First-principles data

With PET-OMAD-S (machine-learned potential), we obtain for Cl_Se (site 2 of 3) in MoSe3TeZr (P3m1, No. 156) (substitution level 1/12) (remark: doubtful: it includes the strain energy of another functional's geometry) a substitution energy of 0.63 eV. Calculations on O_F (7-fold site) in Ag6F8Sr (R-3, No. 148) (substitution level 1/24) with LDA (remark: doubtful: it includes the strain energy of another functional's geometry) yield a substitution energy of 1.91 eV. With PBEsol, we obtain for Se_As (site 1 of 3) in Al3As3In5P5 (P3m1, No. 156) (substitution level 1/9) a substitution energy of 0.06 eV. Calculations on Br_I in AgCu2I4 (I-4, No. 82) (substitution level 1/20) with PET-OMat-S (machine-learned potential) yield a substitution energy of -0.24 eV. Calculations on Rb_Ba (site 2 of 2) in Ba2MnO3 (C2/c, No. 15) (substitution level 1/8) with PBEsol (remark: not the ground state) yield a substitution energy of 1.52 eV. Calculations on Li_Zn in Cu6Zn (R-3, No. 148) (substitution level 1/4) with r2SCAN+SOC (remark: doubtful: it includes the strain energy of another functional's geometry) yield a substitution energy of 0.23 eV. Calculations on S_As in As3Ga4In2Sb3 (P31m, No. 157) (substitution level 1/9) with PBEsol (remark: doubtful) yield a substitution energy of -0.10 eV. Calculations on Na_Mg (site 1 of 3) in Mg3O4Zn (Cm, No. 8) (substitution level 1/12) with r2SCAN+D3(BJ) (remark: doubtful: it includes the strain energy of another functional's geometry) yield a substitution energy of 4.87 eV. With PBEsol, we obtain for Bi_Sb (site 5 of 7) in Al3In4Sb7 (Cm, No. 8) (substitution level 1/21) a substitution energy of 0.36 eV. Calculations on a vanadium dopant on a Nb site (next to 13 Nb and 1 Pd) in Nb2Pd (P4/nmm, No. 129) (substitution level 1/16) with r2SCAN yield a substitution energy of 0.24 eV. Calculations on Cu_Ti in cubic Laves phase Co2Ti (substitution level 1/8) with r2SCAN yield a substitution energy of 1.34 eV. Calculations on F substituting for N (next to 2 Hf and 4 Ti) in HfTi7C2N2 (Pmm2) (1 in 6) with HSE06 yield a substitution energy of 1.05 eV.